{"compound": "LaI2", "space_group": "I4/mmm", "system": "sheet, 1 layer", "method": "PBEsol+D3(BJ)", "E_vac − E_F [eV]": 3.90}
{"compound": "magnesium germanium nitride", "space_group": "P3m1", "system": "(11-20) surface, d_slab = 9.6 Å", "method": "DFT (PBEsol)", "E_vac − E_CBM [eV]": 4.08}
{"compound": "Ge5Si", "space_group": "Imm2", "system": "(010) surface, H-passivated thin film, t = 12.1 Å", "method": "HSE06@PBE", "ionisation energy [eV]": 4.73}
{"compound": "antifluorite potassium sulphide", "system": "(111) surface, d_slab = 4.2 Å", "method": "HSE06@PBE", "E_vac − E_CBM [eV]": 1.13}